{"formula": "YMnAl intermetallic", "sg": "Imma", "xc": "r²SCAN", "highest magnetic moment on any atom [Bohr magnetons]": 3.82, "magnetization [T]": 0.00, "Fermi-level spin polarization magnitude [%]": 0.0, "lowest energy among non-FM spin configurations, referenced to FM [meV per magnetic atom]": -59}
{"formula": "OsSbTe", "sg": "P21/c", "xc": "GGA-PBE", "atomic volume [Å³/atom]": 23}
{"formula": "K2ZnCoF6", "sg": "P4/mmm", "xc": "r2SCAN+U", "highest magnetic moment on any atom [Bohr magnetons]": 2.63, "magnetization [T]": 0.00, "lowest energy among non-FM spin configurations, referenced to FM [meV per magnetic atom]": -35}
{"formula": "cesium samarium copper selenide (CsSm2CuSe4)", "sg": "Cmcm", "xc": "r²SCAN", "ΔH_f [eV per atom]": -1.8}
{"formula": "Hg3AuO2Br", "sg": "Cc", "xc": "HSE", "calculated lowest direct bandgap [eV]": 1.93}
{"formula": "InAlSb2", "sg": "P-4m2", "xc": "r2SCAN+rVV10", "atomic volume [Å³/atom]": 32}
{"formula": "strontium cadmium bromide (Sr2CdBr6)", "sg": "R-3m", "xc": "r²SCAN", "total magnetic moment per atom [μ_B/atom]": 0.0}
{"formula": "elpasolite Cs2NaScBr6", "xc": "GW (G0W0 from r2SCAN)", "calculated energy band gap [eV]": 6.2}
{"formula": "LiAuGeO4", "sg": "Imma", "xc": "r²SCAN", "total magnetic moment per atom [μ_B/atom]": 0.0}
{"formula": "zirconium tin selenide (ZrSnSe3)", "sg": "Pnma", "case": "gap: HSE06, wavelength: 589, thickness: 500", "xc": "r2SCAN+rVV10 with independent particles and HSE06's gap, where absorption reaches 1 per μm", "photon energy at α = 1 × 10⁴ cm⁻¹ [eV]": 1.40}
{"formula": "technetium bromide (TcBr3)", "sg": "Fddd", "xc": "r2SCAN+rVV10", "ΔH_f [eV per atom]": -0.5}
{"formula": "BeGaAsTe", "sg": "P-421m", "xc": "HSE", "calculated energy band gap [eV]": 2.0}
{"formula": "lithium iron fluoride (LiFeF4)", "sg": "Pnc2", "xc": "r2SCAN+U", "volumetric mass density [g/cm3]": 3.60, "ΔE vs. competing phases [meV/atom]": 7}
{"formula": "Pa4UOs3 intermetallic", "sg": "Im-3m", "xc": "r²SCAN", "calculated energy band gap [eV]": 0.0}
{"formula": "cubic perovskite CsCaBr3", "sg": "Pm-3m", "xc": "r2SCAN+rVV10", "atomic volume [Å³/atom]": 36}
{"formula": "V6BeSn intermetallic", "sg": "Pm-3", "xc": "GGA-PBE", "ΔH_f [eV per atom]": 0.0}